compound	symmetry	system	method	remark	result
bare m-HfO2(001) surface	-	surface Hf atom (bonded to 6 O; 0.8 Å below the adsorbate-free surface's top heavy atom) beside intact adsorbed iPrOH, surface concentration Γ = 0.95 nm⁻²	r²SCAN ΔSCF on r²SCAN+rVV10 geometries	its lab check passed, but had no case like this; the surface is metastable, as it has a lower form; at best metastable, as a reacted form is lower; a bond of the surface opens; less sure for a transition metal in a compound	Hf 4f7/2 relative binding energy (substrate line set to zero) -0.19 eV; initial-state component of the Hf 4f7/2 binding energy shift with respect to the substrate line -0.34 eV; final-state contribution to the Hf 4f7/2 core-level shift relative to the substrate peak 0.15 eV
Cl-covered GaN(0001), θ = 0.75 per top Ga atom	-	one impact of a neutral 25 eV Kr atom, target at 0 K, bombarded at normal incidence, line of incidence 1.42 Å from Cl (1.8 Å above the surface) and 0.16 Å from Ga (0.1 Å deep), depth zero at the highest host atom, negative on the vacuum side	r²SCAN molecular dynamics	one trajectory, not a mean	projectile kinetic energy Ek at time 66.5 fs 4.89 eV; projectile kinetic energy Ek at time 145.1 fs 1.25 eV; projectile kinetic energy Ek at time 209.7 fs 2.06 eV; projectile kinetic energy Ek at time 285.5 fs 3.66 eV; projectile kinetic energy Ek at time 330.4 fs 3.75 eV
the aqueous equilibrium [Zr(OH)4(H2O)2] + C5H2F6O2 ⇌ [Zr(C5HF6O2)(OH)3(H2O)] + 2 H2O	-	ligand, in any protonation state: hexafluoroacetylacetonate	PBE0-D3(BJ)/SMD//B3LYP-D4 with no outer waters	not checked against measurements, and ωB97M-V/SMD's mean absolute error on binding constants is 9.3 log units	log K at 25 °C 11.0
rearranged form of fluorinated α-Al2O3(1-102), with terminal F and bridging F, after adsorbing 3.3 HF per nm²	-	periodic surface cell, 1.22 nm² in area	HSE06//r²SCAN+rVV10	a rebuilt layer, which a real surface needn't reach	surface-modification-induced change in vacuum level relative to the electrostatic potential at the slab center 0.78 eV
diamond cubic silicon	-	C–Zn defect pair (C_i–Zn_Si), net magnetization 0 μB (q = 0), 1 μB (q = -1), metastable geometry for q = 0	HSE06	the same atoms are lower as another defect; such barriers missed their lab check, and real ones can be far lower	ΔEb for electron capture, q = 0 (classical, from potential energy curves along the configuration coordinate) 1.09 eV; Marcus barrier for electron capture in charge state 0 0.94 eV; activation barrier for capture of a hole at charge -1, Marcus model 0.86 eV
reaction Al(CH3)3* → Al(CH3)2* + CH3* on Al/Sc-terminated Al3Sc(111) precovered with 8.6 CH3 per nm²	-	slab area 1.16 × 10⁻¹⁴ cm² per cell	rev-vdW-DF2	this method missed its lab check on clean surfaces' barriers; the barrier may be too high, as the path starts above the reactants' lowest state; it binds differently on the clean surface	transition-state energy relative to that on the clean surface, both referenced to the gas phase 2.25 eV
adsorbed CH3OH → adsorbed CH3O + adsorbed H on Ir(111) bearing 2.5 Me-amd ligands per nm²	-	1.61 nm² cell, Me-amd: N,N'-dimethylacetamidinate	rev-vdW-DF2	this method missed its lab check on clean surfaces' barriers; it binds differently on the clean surface; the clean surface's cell may differ in width	transition-state energy relative to that on the clean surface, both referenced to the gas phase -0.02 eV
amorphous Ga2O3 (a-Ga2O3)	-	O atom (bonded to 3 Ga; 2.45 Å from the defect) at an O vacancy (charge 0; the missing O was bonded to 3 Ga; nearest metals Ga at 1.4 Å, Ga at 1.7 Å, Ga at 2.5 Å, Ga at 3.3 Å and Ga at 3.4 Å)	HSE06 on r²SCAN geometries	such values missed their lab check; a learned potential made the glass	¹⁷O NMR quadrupolar coupling parameter C_Q 6.42 MHz
Si-H bond of Si(OH)3-H broken by aqueous OH⁻ in the presence of N(CH3)4⁺	-	extra explicit H2O: 3, etchant: 1 mol/L, preassociated, mechanism: associative	ωB97M-V/SMD//B3LYP-D4	this method missed its lab check	Eel(reactant complex) − Eel(separated reactants) -89.2 kJ/mol; Eel(TS1, Si-O formation) − Eel(separated reactants) -40.7 kJ/mol; relative electronic energy of the adduct intermediate (separated reactants set to zero) -75.9 kJ/mol; TS2 electronic energy referenced to the free reactants (Si-H bond-breaking and H-transfer step) -28.4 kJ/mol; electronic energy ΔE of the product complex referenced to the free reactants -142.9 kJ/mol
Si2N2O (amorphous, surface groups per nm²: 1.7 NH2, 3.4 OH, 3.4 NH)	-	etch step (*N)(*O)2Si(NH2) + HF(g) + HF(g) → (*N)(*O)SiF(NH2) + *OH + HF(g) (HF breaking the Si-O back bond, with a second HF as the proton's relay), site: Si, initial bonds: O 1.63 Å, O 1.64 Å, N 1.71 Å, N 1.72 Å, bond broken: 1.63 Å, cell area: 1.18 nm²	r²SCAN+rVV10	not checked against measurements; one patch of a glass that a learned potential made; one site of one small amorphous model; the surface is metastable, as it has a lower form	energy change on co-adsorbing the two unreacted molecules (negative means bound) -1.82 eV; net energy change from separated reactants to separated products at the best site located -0.65 eV
Ru2Al3	I4/mmm	Ta migration by the vacancy mechanism, starting from Ta on Ru's site and a vacancy of Ru, whose lowest pair has Ta moved to Al's site	r2SCAN	not checked against measurements; an upper bound; activation energies built on it missed their lab check	activation energy for migration within the (001) plane 3.44 eV; upper bound on the migration barrier for three-dimensional diffusion 9.21 eV; highest transition-state energy among the impurity hops, referenced to the ground-state impurity–vacancy complex 2.22 eV
vacant O site near the junction of SiO2 with the (111) surface of Si	-	depth 1.9 Å from interface 1 into amorphous SiO2, site bonded to 2 Si, EF at VBM(Si), relative to gas-phase O2 molecules	HSE06	one site in one model; not checked against measurements	ΔHf (q = 0) 5.00 eV